Computed values

Q: What does HSE06 give for an atomically thin sheet of Mo$_{2}$SeTe$_{3}$ (remark: doubtful)?
A: The electron affinity (EA) is 3.83 eV.

Task: estimate the GFN1-xTB (tight binding) result for Ga2Al3P4As in R3m.
Answer: G$_{Hill}$ 36.31 GPa, Hill-averaged Young's modulus 92.14 GPa, C$_{11}$ 122.4 GPa, C$_{12}$ 43.39 GPa, C$_{13}$ 34.30 GPa and C$_{33}$ 129.0 GPa